When SrY2Si3O10 (P-1) is calculated with r²SCAN, the Sr phonon band center is 137 cm^-1, the Y phonon band center is 186 cm^-1, the Si phonon band center is 592 cm^-1 and the O phonon band center is 487 cm^-1.